Compound & Case & Theory & Remark & Result \\
\hline
Mg-substituted wurtzite ZnS (41.7% cation-site substitution) & σ = 0, monodomain, single SQS configuration, Zn28Mg20S48 & PBEsol & not checked against measurements & piezoelectric modulus d33 5.9 pm/V; piezoelectric modulus d31 -3.0 pm/V; piezoelectric modulus d15 -7.4 pm/V; clamped-film piezoelectric coefficient d33,f along c 3.44 pm/V \\
Hf0.5Zr0.5O2:(Al,V) in the polar Pca2₁ phase, on 9.38% and 9.38% of cation sites respectively & zero stress, single Hf13Zr13Al3V3O64 SQS, single domain, axis 1 ∥ long axis, axis 3 ∥ P (fluorite reference) & r2SCAN+rVV10 & not checked against measurements; functionals disagree widely & piezoelectric modulus d33 2.2 pm/V; clamped-film piezoelectric coefficient d33,f along c -4.38 pm/V \\
N,Cl-codoped polar orthorhombic ZrO2 (Pca2_1) with N on 1.56% and Cl on 1.56% of the anion sites & fully relaxed Zr32O62NCl supercell, single-domain, x_1 along the long axis and x_3 along P, with P referenced to fluorite & r²SCAN & not checked against measurements & piezoelectric modulus d33 -1.9 pm/V; piezoelectric modulus d31 -4.3 pm/V; piezoelectric modulus d32 -3.1 pm/V; piezoelectric modulus d15 -4.2 pm/V; piezoelectric modulus d24 8.5 pm/V; clamped-film piezoelectric coefficient d33,f along c -4.04 pm/V \\
Al-doped ferroelectric ZrO2 (Pca21, 12.5% cation substitution, 3.12% of O sites vacant for charge compensation) with dopants filling adjacent (001) cation planes one after another & fully relaxed Zr28Al4O62 supercell, single-domain, x_1 along the long axis and x_3 along P, with P referenced to fluorite & PBEsol & not checked against measurements; uncertain, as one strain is very soft & piezoelectric modulus d33 -1.8 pm/V; piezoelectric modulus d31 -3.8 pm/V; piezoelectric modulus d32 -2.6 pm/V; piezoelectric modulus d15 -6.7 pm/V; piezoelectric modulus d24 20.3 pm/V \\
wurtzite-type GaN with calcium substituted on 8.33% and niobium on 4.17% of the cation sites & σ = 0, monodomain, single SQS configuration, Ga42Ca4Nb2N48 & LDA & the same calculation in r2SCAN+rVV10 missed its lab check & piezoelectric modulus d33 5.1 pm/V; piezoelectric modulus d31 -2.4 pm/V; piezoelectric modulus d15 -3.9 pm/V; clamped-film piezoelectric coefficient d33,f along c 3.36 pm/V \\
ZrO2:(Y,V) in the polar Pca2₁ phase, on 6.25% and 6.25% of cation sites respectively & zero stress, single Zr28Y2V2O64 SQS, single domain, axis 1 ∥ long axis, axis 3 ∥ P (fluorite reference) & PBEsol & not checked against measurements; uncertain, as one strain is very soft; functionals disagree widely & piezoelectric modulus d33 -0.6 pm/V \\
polar orthorhombic (Pca21) Hf0.5Zr0.5O2 with Ga on 3.12% of the cation sites and P on 3.12% of the cation sites & stress-free, one quasi-random Hf15Zr15GaPO64 cell, single domain, axis 1 the long one and 3 along the polarization as counted from fluorite & LDA & not checked against measurements & piezoelectric modulus d33 -2.4 pm/V; piezoelectric modulus d31 -2.4 pm/V; piezoelectric modulus d32 -2.7 pm/V; piezoelectric modulus d15 -2.0 pm/V; piezoelectric modulus d24 9.9 pm/V; clamped-film piezoelectric coefficient d33,f along c -4.25 pm/V \\
Ca-substituted wurtzite ZnS (33.3% cation-site substitution) & σ = 0, monodomain, single SQS configuration, Zn32Ca16S48 & r²SCAN & not checked against measurements; uncertain, as one strain is very soft & piezoelectric modulus d33 30.3 pm/V; piezoelectric modulus d31 -11.8 pm/V; piezoelectric modulus d15 -14.0 pm/V \\
ZrO2:(Ca,W) in the polar Pca2₁ phase, on 3.12% and 3.12% of cation sites respectively & zero stress, single Zr30CaWO64 SQS, single domain, axis 1 ∥ long axis, axis 3 ∥ P (fluorite reference) & r²SCAN & not checked against measurements & piezoelectric modulus d33 -2.2 pm/V; piezoelectric modulus d31 -6.8 pm/V; piezoelectric modulus d32 -2.8 pm/V; piezoelectric modulus d15 -5.0 pm/V; piezoelectric modulus d24 8.8 pm/V; clamped-film piezoelectric coefficient d33,f along c -4.69 pm/V \\
Hf0.5Zr0.5O2:(Ge,Ce) in the polar Pca2₁ phase, on 3.12% and 3.12% of cation sites respectively & zero stress, single Hf15Zr15GeCeO64 SQS, single domain, axis 1 ∥ long axis, axis 3 ∥ P (fluorite reference) & HSE06 & not checked against measurements & piezoelectric modulus d33 -1.8 pm/V; piezoelectric modulus d31 -5.4 pm/V; piezoelectric modulus d32 -1.8 pm/V; piezoelectric modulus d15 -5.0 pm/V; piezoelectric modulus d24 7.8 pm/V; clamped-film piezoelectric coefficient d33,f along c -3.68 pm/V \\
polar orthorhombic (Pca21) ZrO2 with N on 3.12% of the anion sites and Cl on 3.12% of the anion sites & stress-free, Zr32O60N2Cl2 cell, single domain, axis 1 the long one and 3 along the polarization as counted from fluorite & LDA & not checked against measurements & piezoelectric modulus d33 -3.3 pm/V; piezoelectric modulus d31 -0.8 pm/V; piezoelectric modulus d32 -3.1 pm/V; piezoelectric modulus d15 -2.4 pm/V; piezoelectric modulus d24 8.3 pm/V; clamped-film piezoelectric coefficient d33,f along c -4.68 pm/V \\
Tm-doped polar orthorhombic HfO2 (Pca2₁) with Tm on 6.25% of cation sites and charge-compensating vacancies on 1.56% of O sites & zero stress, single Hf30Tm2O63 SQS, single domain, axis 1 ∥ long axis, axis 3 ∥ P (fluorite reference) & HSE06 & not checked against measurements & piezoelectric modulus d33 -1.5 pm/V; piezoelectric modulus d31 -3.4 pm/V; piezoelectric modulus d32 -1.6 pm/V; piezoelectric modulus d15 -3.2 pm/V; piezoelectric modulus d24 5.6 pm/V; clamped-film piezoelectric coefficient d33,f along c -2.93 pm/V \\
wurtzite-type GaN with beryllium substituted on 4.17% and germanium on 4.17% of the cation sites & σ = 0, monodomain, single SQS configuration, Ga44Be2Ge2N48 & r²SCAN & the same calculation in r2SCAN+rVV10 missed its lab check & piezoelectric modulus d33 2.3 pm/V; piezoelectric modulus d31 -1.2 pm/V; piezoelectric modulus d15 -2.6 pm/V; clamped-film piezoelectric coefficient d33,f along c 1.70 pm/V \\
wurtzite-type GaN with calcium substituted on 4.17% and tin on 4.17% of the cation sites & σ = 0, monodomain, single SQS configuration, Ga44Ca2Sn2N48 & HSE06 & the same calculation in r2SCAN+rVV10 missed its lab check & piezoelectric modulus d33 3.3 pm/V; piezoelectric modulus d31 -1.6 pm/V; piezoelectric modulus d15 -3.4 pm/V; clamped-film piezoelectric coefficient d33,f along c 2.38 pm/V \\
Tb-doped polar orthorhombic ZrO2 (Pca2₁) with Tb on 12.5% of cation sites and charge-compensating vacancies on 3.12% of O sites & zero stress, single Zr28Tb4O62 SQS, single domain, axis 1 ∥ long axis, axis 3 ∥ P (fluorite reference) & r2SCAN+rVV10 & not checked against measurements; a more distorted form of the stress-free polar phase is lower & piezoelectric modulus d33 -2.3 pm/V; piezoelectric modulus d31 1.6 pm/V; piezoelectric modulus d32 -3.2 pm/V; piezoelectric modulus d15 0.6 pm/V; piezoelectric modulus d24 11.9 pm/V; clamped-film piezoelectric coefficient d33,f along c -2.95 pm/V \\
cation–anion codoped Pca2₁ Hf0.5Zr0.5O2 (Al on 3.12% of cation sites, H on 1.56% of anion sites) & zero stress, single Zr16Hf15AlO63H SQS, single domain, axis 1 ∥ long axis, axis 3 ∥ P (fluorite reference) & r²SCAN & not checked against measurements & piezoelectric modulus d33 -2.2 pm/V; piezoelectric modulus d31 -3.9 pm/V; piezoelectric modulus d32 -2.2 pm/V; piezoelectric modulus d15 -3.8 pm/V; piezoelectric modulus d24 7.6 pm/V; clamped-film piezoelectric coefficient d33,f along c -3.93 pm/V \\
wurtzite Al0.67Sc0.33N with 8.33% Hf on the cation sublattice and 8.33% C on the anion sublattice & σ = 0, monodomain, single SQS configuration, Al28Sc16Hf4C4N44 & r2SCAN+rVV10 & this method missed its lab check & piezoelectric modulus d33 34.0 pm/V; piezoelectric modulus d31 -11.7 pm/V; piezoelectric modulus d15 -1.6 pm/V; clamped-film piezoelectric coefficient d33,f along c 16.69 pm/V \\
Hf0.5Zr0.5O2:(Al,P) in the polar Pca2₁ phase, on 6.25% and 6.25% of cation sites respectively & zero stress, single Hf14Zr14Al2P2O64 SQS, single domain, axis 1 ∥ long axis, axis 3 ∥ P (fluorite reference) & HSE06 & not checked against measurements; uncertain, as one strain is very soft; functionals disagree widely & piezoelectric modulus d33 0.2 pm/V \\